DFT results

At the r²SCAN level, CoNi2Zn3 (space group Cmmm) shows a mean net atomic charge of Co from Bader analysis of -0.03 e, a mean net atomic charge of Ni from Bader analysis of -0.25 e and a mean net atomic charge of Zn from Bader analysis of 0.18 e. At the r²SCAN level, RuMg3Er2 (space group P4/mmm) shows a mean net atomic charge of Er from Bader analysis of 1.20 e, a mean net atomic charge of Mg from Bader analysis of -0.14 e and a mean net atomic charge of Ru from Bader analysis of -1.99 e. At the r²SCAN level, LaThNi2 (space group P21/m) shows a mean net atomic charge of La from Bader analysis of 1.18 e, a mean net atomic charge of Th from Bader analysis of 1.23 e and a mean net atomic charge of Ni from Bader analysis of -1.21 e. According to r²SCAN, Au2Pd2Fe (space group I4/mmm) has a mean net atomic charge of Fe from Bader analysis of 0.77 e, a mean net atomic charge of Pd from Bader analysis of -0.30 e and a mean net atomic charge of Au from Bader analysis of -0.08 e.